Calculated properties

harmonic transition-state theory on optB88-vdW//rev-vdW-DF2 gives the reaction CH3OH* → CH2OH* + H* on Ru(10-15) precovered with 2.2 tmm per nm² (1.35 nm² cell, tmm: trimethylenemethane) (remark: the same calculation in rev-vdW-DF2 missed its lab check on clean surfaces' barriers; the layer has a lower arrangement that the search missed; the barrier may be far too high, as the path may not begin at the reactant's lowest pose; counts from the reactant's rearranged layer; the top may be too high, as its layer is in a higher form than the reactant's; the search may have missed a lower arrangement of the layer; any barrier to entering the layer is left out) a log10 of the reactive sticking probability at 300 °C, assuming no blocking by the layer of -2.2.